DFT results

Ge1 Si5 (100) (space group Imm2) (3.9 Å film, hydrogen-capped) was studied in GGA-PBE, where its ionization energy equals 4.97 eV.
Within r²SCAN+D3(BJ), Ga3 P1 Sb2 (010) (space group Imm2) (18.7 Å film) is found to have an ionization energy of 4.71 eV.
K4 P2 Zn1 (11-20) (space group R-3m) (8.5 Å film) was studied in r²SCAN, where its ionization energy equals 2.82 eV.
Within GGA-PBE, Cl1 Ge1 P1 Sn1 (11-20) (space group R3m) (7.8 Å film) is found to have an ionization energy of 4.63 eV.